According to r²SCAN, Rh(Se2O5)(SeO4) [Cc] has a B/G of 2.06, a compressional wave velocity of 4.47 km s⁻¹, a sound velocity vT (shear mode) of 2.43 km s⁻¹, an average acoustic velocity of 2.71 km s⁻¹, a Debye temperature of 334 K and a minimum lattice thermal conductivity of 0.89 W/(m·K).

At the r²SCAN+rVV10 level, Ba4AuBi2 [R-3m] shows a mean atoms-in-molecules (AIM) basin volume for Ba of 32.3 Å^3, a mean atoms-in-molecules (AIM) basin volume for Au of 38.0 Å^3 and a mean atoms-in-molecules (AIM) basin volume for Bi of 60.2 Å^3.

At the r²SCAN level, Ac2N2Te [C2/c] shows a hole mass along the b-axis of 0.34 m_e, a hole effective mass at 11° from [10−1] of 1.3 m_e and a hole effective mass at 29° from [101] of 7.3 m_e.

According to r²SCAN shifted to the HSE06 gap, AcZn2PN4 [I-42m] has a n∞ of 2.36, an electronic contribution to the dielectric constant of 5.57, a n(589 nm) of 2.44, a long-wavelength birefringence of 0.091, a 589 nm birefringence of 0.096 and an Abbe's number of 24.

According to r²SCAN, K2Zn2Mo3O12 [P21/c] has a mean Bader effective charge QB of K of 0.90 e, a mean Bader effective charge QB of Zn of 1.45 e, a mean Bader effective charge QB of Mo of 2.72 e and a mean Bader effective charge QB of O of -1.07 e.

According to HSE, CaGd2Te4 [P2/m] has a theoretical band-gap energy of 1.22 eV.

At the r²SCAN level, Sr3In3Ga2 [Cmcm] shows an ωp of 2.62 eV, an RMS Fermi velocity of 5.45 ×10⁵ m/s, a resistivity–mean free path product (ρλ) of 39.9 ×10⁻¹⁶ Ω m², a min. plasma freq. of 2.05 eV, a maximum plasma frequency of 3.49 eV and a best-axis ρλ of 22.2 ×10⁻¹⁶ Ω m².

At the HSE level, InCrO4F [C2/m] shows a theoretical band-gap energy of 3.82 eV.

At the r²SCAN level, Ba4Pt2Au [I-42d] shows an interband ε2 at 3 eV of 6.1 and an interband ε2 at 5 eV of 5.1.

At the r²SCAN level, Ti9In2Ga [P4/mmm] shows a per-atom electron population of the occupied Ti(3d) states of 2.9, an occupied Ti 3d band centre relative to EF of -1.51 eV, a per-atom electron population of the occupied In(5s) states of 1.2, an occupied In 5s band centre relative to EF of -6.39 eV, a per-atom electron population of the occupied In(5p) states of 2.9 and an occupied In 5p band centre relative to EF of -2.43 eV.

According to r²SCAN, LaGa2Al3 [C2/m] has an average volume per atom of 20.1 Å³ per atom.

At the r²SCAN+rVV10 level, C14H10Br3N5O4 [P-1] shows a per-atom electron population of the occupied C(2p) states of 2.4, a C 2p-band center vs. VBM (occupied states) of -5.92 eV, a per-atom electron population of the occupied H(1s) states of 0.5, a H 1s-band center vs. VBM (occupied states) of -7.74 eV, a per-atom electron population of the occupied O(2p) states of 4.7 and an O 2p-band center vs. VBM (occupied states) of -3.74 eV.